First-principles data

- Mg₄Hf₄Cu₃AgIn₄ (space group P-43m, no. 215): BEEF-vdW (remark: doubtful) N(E) within ~0.4 eV of EF 0.447 states/eV per atom
- Y₂PtGa₈ (space group P4/mmm, no. 123): DFT-PBEsol N(E) within ~0.4 eV of EF 0.338 states/eV per atom
- Ta₅Ga₂Si (space group Fmmm, no. 69), neutral silicon vacancy (V_{Si}), 32-atom cell: DFT (r2SCAN) N(E) within ~0.4 eV of EF 0.498 states/eV per atom
- CV₂ (space group P-3m1, no. 164), germanium dopant on a carbon site (Ge_{C}), 1 in 9: r²SCAN+rVV10 N(E) within ~0.4 eV of EF 0.607 states/eV per atom
- Mg2Pt3Si (space group R-3m): vdW-DF3-opt2 N(E) within ~0.4 eV of EF 0.265 states/eV per atom
- ZrPdIn₂ (space group P4/mmm, no. 123): AM05 N(E) within ~0.4 eV of EF 0.467 states/eV per atom
- Zr₃Zn₃N (space group Fd-3m, no. 227): r²SCAN+SOC N(E) within ~0.4 eV of EF 0.605 states/eV per atom
- Ni₅As (space group C2/m, no. 12), antimony dopant on an arsenic site (Sb_{As}), 1 in 6: DFT (r2SCAN) N(E) within ~0.4 eV of EF 1.249 states/eV per atom
- Ca2IrGaO6 (space group C2/m), Si substituting for Ga, 1 in 4: hybrid DFT (HSE06) N(E) within ~0.4 eV of EF 0.055 states/eV per atom, spin polarisation in the vicinity of the Fermi level -99.27 %, total spin moment per cell 7 μB, maximum site-projected spin moment 1.016 μB
- Mn₂Au₃Al (space group P4mm, no. 99), neutral gold vacancy (V_{Au}) (next to 5 Au and 5 Mn), 24-atom cell: DFT (r2SCAN) N(E) within ~0.4 eV of EF 0.312 states/eV per atom, spin polarisation in the vicinity of the Fermi level -3.92 %, total spin moment per cell 34.63 μB, maximum site-projected spin moment 4.327 μB
- Mg₃Ag₂Al₇ (space group R-3m, no. 166): r²SCAN+SOC N(E) within ~0.4 eV of EF 0.316 states/eV per atom
- Y₂AgZn₄Al₃ (space group P-4m2, no. 115), neutral zinc vacancy (V_{Zn}) (site 3 of 3), 30-atom cell: MS-B86bl N(E) within ~0.4 eV of EF 0.451 states/eV per atom
- ThSi2-type YSi2 (space group I41/amd), In substituting for Y, 1 in 10: DFT (r2SCAN) N(E) within ~0.4 eV of EF 0.422 states/eV per atom
- Sr₃Al₂SnGe (space group Imm2, no. 44), neutral germanium-on-aluminum antisite defect (Ge_{Al}) (next to 1 Al and 2 Ge), 35-atom cell: DFT-PBEsol N(E) within ~0.4 eV of EF 0.377 states/eV per atom
- Mg₅YAg₆ (space group P2/m, no. 10): r²SCAN+SOC N(E) within ~0.4 eV of EF 0.326 states/eV per atom
- WPt₁₂ (space group Im-3, no. 204), neutral hydrogen interstitial (Hᵢ), 26-atom cell: DFT-PBEsol N(E) within ~0.4 eV of EF 1.012 states/eV per atom
- CaIr2RhAl4 (space group R-3m), Ru substituting for Ir, 25% Ru: r²SCAN+SOC N(E) within ~0.4 eV of EF 0.246 states/eV per atom
- Cu5Al (space group P3m1): hybrid DFT (HSE06) N(E) within ~0.4 eV of EF 0.223 states/eV per atom
- TaS₂ (space group R-3m, no. 166), antimony dopant on a tantalum site (Sb_{Ta}), 1 in 8: DFT (LDA) N(E) within ~0.4 eV of EF 0.420 states/eV per atom
- V₃FeGaSe₈ (space group R3m, no. 160): DFT (r2SCAN) N(E) within ~0.4 eV of EF 0.315 states/eV per atom, spin polarisation in the vicinity of the Fermi level 7.92 %, maximum site-projected spin moment 2.235 μB
- SrCuSi₃ (space group I4mm, no. 107), arsenic dopant on a silicon site (As_{Si}) (5-fold site), 1 in 27: DFT-PBEsol N(E) within ~0.4 eV of EF 0.237 states/eV per atom
- Pd₂AgTe₄ (space group I4₁/amd, no. 141): DFT-PBEsol N(E) within ~0.4 eV of EF 0.560 states/eV per atom
- ZrPtSi (space group P63mc), Cu substituting for Pt, 1 in 12: DFT (r2SCAN) N(E) within ~0.4 eV of EF 0.279 states/eV per atom
- Pb₂AsI (space group R3m, no. 160), tin dopant on an arsenic site (Sn_{As}), 1 in 7: AM05 N(E) within ~0.4 eV of EF 0.146 states/eV per atom